compound, case, theory, remark, O–Ga bond length [angstrom], interatomic distance of the O-Si bond (substrate to adsorbate) [angstrom]
pristine am-InGaZnO4 surface, "surface O atom (bonded to Ga, and to Si of the adsorbate; 0.3 Å below the adsorbate-free surface's top heavy atom) beside reacted SiHCl3 (split into Cl2HSi (on O and Zn) and Cl (on Ga)), coverage 0.86 per nm²", r²SCAN+rVV10, "one small patch, and a learned potential made the glass; other products may be lower", 1.81, 1.59